First-principles data

adsorbed rhenium cluster of 6 atoms on clean AlN(10-10), lowest form found, unreacted with the surface; HSE06+D3(BJ)//r²SCAN+rVV10 (remark: the same calculation in r2SCAN+rVV10 missed its lab check; a larger cell may hold a lower, longer shape; the program warned about an electronic state; the flat form isn't level); energy gain per atom on clustering of isolated adatoms (positive if clustering is favorable) 2.57 eV; binding energy per atom relative to free atoms (positive = bound) 5.16 eV; energy required to break up into separate 4- and 2-atom clusters on the surface 4.16 eV
Si2N2O (space group Cmc21), B on Si's site next to P on Si's site, charge +1, spin 1/2, about C1 symmetry, nucleus: N with 3 Si at 1.70 to 1.75 Å, 2.74 Å from the atom with the most spin; r²SCAN on HSE06 geometries (remark: not fully relaxed); ¹⁴N nuclear quadrupole coupling constant -1.89 MHz; local spin population from Voronoi analysis 0.052 electrons